Calculated properties

We ran r2SCAN meta-GGA on lanthanum scandium gallium garnet (La₃Sc₂Ga₃O₁₂) in Ia3̄d, No. 230 and found that its lattice thermal conductivity along a at 300 K by the Boltzmann equation in r2SCAN is 6.62 W/(m K), its lattice thermal conductivity along b at 300 K by the Boltzmann equation in r2SCAN is 6.62 W/(m K), its lattice thermal conductivity along c at 300 K by the Boltzmann equation in r2SCAN is 6.62 W/(m K), its free path beyond which half of the heat is carried at 300 K by the Boltzmann equation in r2SCAN is 119.3 nm, its mean lattice thermal conductivity with one isotope of each element at 300 K by the Boltzmann equation in r2SCAN is 7.13 W/(m K) and its share of the heat-carrying phonons' scattering that is by four-phonon collisions at 300 K by the Boltzmann equation in r2SCAN is 3.2 %.
We ran G0W0 from r2SCAN, with spin-orbit coupling where it matters, averaged at 300 K, over all directions on silver metagermanate (Ag₂GeO₃) in P2₁2₁2₁, No. 19 and found that its mean electron mass by G0W0 is 0.391 mₑ.
We ran r2SCAN meta-GGA on zircon-type ErCrO₄ (remark: 4f moments left out) and found that its largest atomic moment is 0.81 μB, its magnetisation is 0.15 T and its lead of parallel spins over the best other order is 17 meV per magnetic atom.
When AsSe₂ in P2₁, No. 4 is calculated with r2SCAN+rVV10, the computed Kane energy of the transition across the least direct gap is 0.30 eV and the computed height of the onset of absorption above the band gap is 0.23 eV.
We ran r2SCAN+rVV10 on MgZn₃O₄ in Pmn2₁, No. 31 and found that its volume is 12 Å³ per atom.
We ran r2SCAN+rVV10 on CsRbO₆ in I4/mcm, No. 140 and found that its computed least direct gap is 1.64 eV.
When La3WO7 in Cmcm is calculated with HSE06 hybrid DFT, the computed least direct gap is 1.10 eV, the density is 7.30 g/cm³ and the energy above competing phases is 44 meV/atom.
We ran r2SCAN+rVV10 on Bi3AlS6 in Cmc21 and found that its lattice thermal conductivity in its best direction at 300 K by the Boltzmann equation in r2SCAN is 0.76 W/(m K).